DFT results

HSE06 run on hexagonal La2O3, (Si(La)–V(O)) defect complex, in its lowest form at each charge (remark: an unsure charge correction; not checked against measurements) finished: pressure coefficient of the transition level's height above the valence band (+3/+2) = -11 meV/GPa, pressure coefficient of the transition level's depth below the conduction band (+3/+2) = 16 meV/GPa
HSE06 run on ferroelectric orthorhombic HfO2, V(Hf), in its lowest form at each charge (remark: a doubtful state; an unsure charge correction; not checked against measurements) finished: pressure coefficient of the transition level's height above the valence band (-2/-4) = 17 meV/GPa, pressure coefficient of the transition level's depth below the conduction band (-2/-4) = -8 meV/GPa
HSEsol run on rhombohedral LaAlO3 in R-3c, vacancy of La next to a vacancy of O, in its lowest form at each charge (remark: rough, as the host's stress is far from linear; depends on the cell's size; not checked against measurements) finished: pressure coefficient of the transition level's height above the valence band (+1/0) = -18 meV/GPa, pressure coefficient of the transition level's depth below the conduction band (+1/0) = 7 meV/GPa